First-principles data

r²SCAN run on LaIrPH (space group P4/nmm), Mössbauer hyperfine parameters of 193Ir finished: Mössbauer quadrupole splitting of iridium = -1.31 mm/s, electric field gradient V_zz at Ir = -8.46 ×10²¹ V/m², Ir quadrupolar asymmetry parameter η_Q = 0.00
r²SCAN run on PdS₂O₇ (space group P2₁/c), at 300 K finished: median free path of the heat carriers = 33 nm, median τ_ph (heat carriers) = 12 ps